DFT results

## amorphous In-Ga-Zn oxide (In:Ga:Zn = 5:1:6), defect-free, quenched sample 7
HSE06 ΔSCF on r2SCAN geometries results
remark: such values missed their lab check; a learned potential made the glass
change in the mean binding-energy difference O 1s less In 3d (relative to crystalline In2O3): -0.11 eV
change in the mean binding-energy difference O 1s less Ga 2p (relative to crystalline β-Ga2O3): -0.42 eV
change in the mean binding-energy difference O 1s less Zn 2p (relative to crystalline ZnO): -0.43 eV

## amorphous InGaZnO4 cooled from the melt at 3 K/ps, no defects
HSE06 ΔSCF on r2SCAN geometries results
remark: such values missed their lab check; a learned potential made the glass
change in the mean binding-energy difference O 1s less In 3d (relative to crystalline In2O3, highest of 8 quenched samples): 0.18 eV
scatter (1σ) of the change in the mean binding-energy difference O 1s less In 3d (over 8 quenched samples): 0.07 eV
change in the mean binding-energy difference O 1s less Zn 2p (relative to crystalline ZnO, mean over 8 quenched samples): -0.29 eV
change in the mean binding-energy difference O 1s less Zn 2p (relative to crystalline ZnO, lowest of 8 quenched samples): -0.41 eV
change in the mean binding-energy difference O 1s less Zn 2p (relative to crystalline ZnO, highest of 8 quenched samples): -0.11 eV
scatter (1σ) of the change in the mean binding-energy difference O 1s less Zn 2p (over 8 quenched samples): 0.1 eV

## In-Ga-Zn oxide (amorphous, 1:4:1 metal atomic ratio), defect-free, melt-quenched sample 7
LAK ΔSCF on r2SCAN geometries results
remark: such values missed their lab check; a learned potential made the glass
change in the mean binding-energy difference O 1s less In 3d (relative to crystalline In2O3): 0.28 eV
change in the mean binding-energy difference O 1s less Ga 2p (relative to crystalline β-Ga2O3): -0.18 eV
change in the mean binding-energy difference O 1s less Zn 2p (relative to crystalline ZnO): 0.00 eV

## In-Zn-O in the amorphous phase (In:Zn at. ratio 5:1), defect-free, melt-quenched sample 3
LAK ΔSCF on r2SCAN geometries results
remark: such values missed their lab check; a learned potential made the glass
change in the mean binding-energy difference O 1s less In 3d (relative to crystalline In2O3): -0.15 eV
change in the mean binding-energy difference O 1s less Zn 2p (relative to crystalline ZnO): -0.56 eV